Simulation summary

We ran hybrid DFT (HSE06) on monoclinic YLuCs₂Si₂S₈ (space group P2₁, monoclinic) and found that its calculated bandgap energy is 3.99 eV.
When orthorhombic Rh₃CaSi₂ (space group Imma, orthorhombic) is calculated with DFT (r2SCAN), the calculated bandgap energy is 0.00 eV.